Simulation summary

formula  space group  case  method  remark  result
CaB<sub>4</sub>O<sub>7</sub>  Pmn2<sub>1</sub>  C substituting for O, 4b (0.23, 0.86, 0.66)  HSE  further charges may be stable  (-1/0) thermodynamic transition level above the valence band edge 3.02 eV; (-1/0) thermodynamic transition level below the conduction band edge 5.57 eV; (-2/-1) thermodynamic transition level above the valence band edge 5.09 eV; (-2/-1) thermodynamic transition level below the conduction band edge 3.49 eV
Pb(OH)I  Pnma  S on O's site  r²SCAN with HSE06 band edges  -  (+1/+2) thermodynamic transition level above the valence band edge 0.58 eV; (+1/+2) thermodynamic transition level below the conduction band edge 3.11 eV; (0/+1) thermodynamic transition level above the valence band edge 0.60 eV; (0/+1) thermodynamic transition level below the conduction band edge 3.09 eV; (-2/0) thermodynamic transition level above the valence band edge 3.13 eV; (-2/0) thermodynamic transition level below the conduction band edge 0.55 eV
Cu2O  Pn-3m  Cl on O's site next to Na on Cu's site  r²SCAN  Cl_O–Na_Cu(-1) has rearranged away from the named sites  (-1/+1) thermodynamic transition level above the valence band edge 0.22 eV
RbBaScSi<sub>3</sub>O<sub>9</sub>  P2<sub>1</sub>/c  Mg substituting for Sc  HSE  further charges may be stable  (0/+1) thermodynamic transition level above the valence band edge 0.91 eV; (0/+1) thermodynamic transition level below the conduction band edge 5.59 eV; (-1/0) thermodynamic transition level above the valence band edge 1.09 eV; (-1/0) thermodynamic transition level below the conduction band edge 5.42 eV